Computed values

formula & symmetry & system & method & result \\
\hline
AuSbTe3 & P1 & - & r²SCAN+rVV10 & V/N 28.8 A^3/atom \\
V2Fe2O7 & C2/c & - & r²SCAN+U & modulus of rigidity (G) 29 GPa; modulus of elasticity 75 GPa \\
Zr5CaC3 & P-3m1 & - & DFT (r2SCAN) & ΔEf -0.67 eV atom⁻¹ \\
Fe6Mn & P-6m2 & - & DFT (r2SCAN) & ΔEf 0.14 eV atom⁻¹ \\
InScS2 & R-3m & - & optB86b-vdW & net magnetic moment μ 0.00 Bohr magnetons per atom \\
CoIr & P-6m2 & (20-21) surface & DFT (r2SCAN) & E_surf 2.55 J/m² \\
Ni4Gd7Sb7 & R3 & - & DFT (r2SCAN) & ρ_calc 8.14 g/cm^3; energy above the convex hull of competing phases 11 meV/atom; cohesive energy 4.66 eV atom⁻¹; DOS at EF 0.12 per eV per atom \\
MgMnVP2O8F2 & P-1 & - & r²SCAN+U & net magnetic moment μ 0.00 Bohr magnetons per atom \\